First-principles data

Q: What does AM05 give for orthorhombic Ca2RuNi2 in Immm?
A: The cell volume per atom is 18.1 Å^3/atom.

Q: What does PET-MAD-S 1.6 (machine-learned potential) give for tetragonal Mg2Cd3ZnSe6 in P-4m2 (remark: without LO-TO splitting)?
A: The highest Γ-point phonon frequency is 328 cm⁻¹.

Q: What does RPA@r2SCAN give for orthorhombic Mo2SiC in Imm2?
A: The ΔE_f is 0.09 eV per atom.

Task: estimate the HSE result for monoclinic La2Al2S in C2/m.
Answer: cell volume per atom 25.4 Å^3/atom

Task: estimate the HSE result for hexagonal Nb2Ni in P63/mmc.
Answer: lowest Γ-point phonon frequency excluding acoustic modes (imaginary reported as negative) 84.22 cm⁻¹

Q: What does GGA-PBEsol give for tetragonal Ga4AlSb5 in I-4?
A: The m_e* is 0.02 m0.

Q: What does RPA@r2SCAN give for tetragonal HfTeH2 in I4mm?
A: The ΔE_f is -0.55 eV per atom.

Task: estimate the r2SCAN+SOC result for Zr3Ti3Al2Si in P-62m.
Answer: electronic DOS in a window of about ±0.2 eV centered on the Fermi energy 1.027 states/eV per atom